First-principles data

Compound	Space group	System	Theory	Remark	Result	lab value
Rb3KI4	Cmmm	-	DFT (PBEsol)	without LO-TO splitting	highest zone-center phonon frequency 103 cm⁻¹	-
Cu2GeS2Se	Imm2, orthorhombic	-	HSE06 hybrid DFT	-	volume 19.7 Å³ per atom	-
Cd4Zn2Se2Te3S	P1	-	DFT (PBEsol)	-	formation energy -0.49 eV per atom	-
Cd3Hg2STe4	R3m, rhombohedral	-	PET-OMAD-S (machine-learned potential)	-	bulk modulus 42 GPa	-
Au-In compound AuIn2	P4/nmm, tetragonal	-	vdW-DF-C09	-	density of states within about 0.2 eV of the Fermi level 0.362 states/eV per atom	-
MgZn2O3	P-3m1	-	r2SCAN meta-GGA	-	density 5.853 g/cm³; mean distance to the nearest neighbour 2.117 Å; lattice constant a 3.008 Å; lattice constant c 7.350 Å; shortest distance from Zn to another atom 2.135 Å	-
Zr-Hf-Ru compound ZrHfRu2	P4/mmm, tetragonal	-	optB88-vdW	-	density of states within about 0.2 eV of the Fermi level 0.291 states/eV per atom; mean Fermi velocity 4.987 10⁵ m/s	-
zirconium phosphide (Zr3P4)	R-3m, rhombohedral	-	DFT (PBEsol)	-	formation energy -0.92 eV per atom	-
Hg4As5P3	P1, triclinic	-	HSE06 hybrid DFT	-	volume 25.8 Å³ per atom	-
Ta-Nb-Ru-Ni compound TaNbRu4Ni2	I4/mmm, tetragonal	-	HSE06 hybrid DFT	-	volume 13.5 Å³ per atom	-
scandium tin nitride (Sc6Sn2N)	Fm-3m, cubic	-	r2SCAN meta-GGA	-	formation energy -0.92 eV per atom	-
CaMg2Al2N4	Cm	-	PET-MAD-S 1.6 (machine-learned potential)	-	shear modulus (Hill average) 78.56 GPa; Young's modulus (Hill average) 196.6 GPa; Poisson's ratio (Hill average) 0.251; longitudinal speed of sound in a polycrystal 8.785 km/s; transverse speed of sound in a polycrystal 5.064 km/s; elastic Debye temperature 731.9 K	-
La6Al2CO	Fm-3m, cubic	-	r2SCAN meta-GGA	-	bulk modulus 65 GPa	-
Y2AsTe	R-3m, rhombohedral	-	r2SCAN meta-GGA	without LO-TO splitting	highest zone-center phonon frequency 209 cm⁻¹	-
CaLaIn4	Imm2	-3% uniaxial strain along [100]	PET-MAD-S 1.6 (machine-learned potential)	without LO-TO splitting	highest zone-center phonon frequency 170 cm⁻¹	-
CsTaF3	Pm-3m	-	r2SCAN meta-GGA	-	density 7.460 g/cm³; mean distance to the nearest neighbour 2.357 Å; lattice constant a 4.354 Å; mean distance from the Ta site to its 6 nearest neighbours 2.177 Å	-
strontium silver platinum silicide (SrAgPtSi2)	I-4m2, tetragonal	-	r2SCAN meta-GGA	-	density 7.760 g/cm³; mean distance to the nearest neighbour 2.652 Å; lattice constant a 4.363 Å; lattice constant c 10.04 Å; mean distance from the Pt site to its 4 nearest neighbours 2.536 Å	-
InSnSb	F-43m	on the lattice of InSnBi	DFT-LDA	-	density of states within about 0.2 eV of the Fermi level 0.402 states/eV per atom; mean Fermi velocity 6.436 10⁵ m/s	-
Y5InN6	P2/m	+2.4% biaxial strain in the (010) plane, other dimensions held	DFT (PBEsol)	-	lowest optical phonon at the zone centre (negative if imaginary) 60.76 cm⁻¹	-
SrCoO6Br	P312	+0.5% uniaxial strain along [0001]	DFT (PBEsol)	-	energy relative to the unstrained cell 0.120 meV/atom; uniaxial stress, positive in tension 0.622 GPa	-
HfTiCSb	P63mc, hexagonal	-	DFT (PBEsol)	-	density of states within about 0.2 eV of the Fermi level 0.565 states/eV per atom	-
Ba-Eu-Y compound BaEu4Y	P4/mmm, tetragonal	-	r2SCAN meta-GGA	doubtful: it relaxed to a cell whose proportions differ from the given one's by over 8%	net magnetic moment 5.07 μB per atom	-
potassium mercury chloride (K2HgCl4)	C2/m, monoclinic	-	r2SCAN+D3(BJ)-ATM	doubtful: it includes the strain energy of another functional's geometry	formation energy -1.67 eV per atom	-
Hg2AsI2	P-1, triclinic	at a pressure of 4 GPa	r2SCAN+D3(BJ)	-	calculated smallest direct gap 1.617 eV	-
Zr3NbCN3	Amm2, orthorhombic	-	DFT (PBEsol)	-	volume 11.7 Å³ per atom	-
InB3SbAs3	Pm, monoclinic	-	r2SCAN meta-GGA	-	lowest optical phonon at the zone centre (negative if imaginary) 33.61 cm⁻¹	-
alpha-hafnium nitride bromide	-	-	rev-vdW-DF2	-	lowest optical phonon at the zone centre (negative if imaginary) 56.33 cm⁻¹; mean lattice thermal conductivity at 300 K 9.778 W/(m K); mean lattice thermal conductivity at 300 K with a single isotope of each element 9.890 W/(m K)	-
Sc2Se2Te	Immm, orthorhombic	-	DFT (PBEsol)	-	formation energy -1.54 eV per atom	-
Ta-Rh compound Ta3Rh5	Cmmm, orthorhombic	-	SevenNet-0 (machine-learned potential)	-	volume 15.6 Å³ per atom	-
Mn-Ir compound MnIr3	P4/mmm, tetragonal	+2.25% (110) biaxial strain, out-of-plane dimension fixed	WC	not the ground state	density of states within about 0.4 eV of the Fermi level 1.048 states/eV per atom; largest spin moment on one atom 2.583 μB	-
chalcopyrite BeSiN2	I-42d	-	r2SCAN meta-GGA	-	lattice constant a 4.050 Å; lattice constant c 8.116 Å; density 3.248 g/cm³; mean distance to the nearest neighbour 1.748 Å	BeSiN2 (wurtzite, P63mc): density 3.24 g/cm³ (calculated from lattice parameters, X-ray)
In7P6As	R3m	-	DFT (PBEsol)	doubtful: the gap is so narrow that the bands may be inverted	hole mass (harmonic mean over directions) 0.096 m_e	-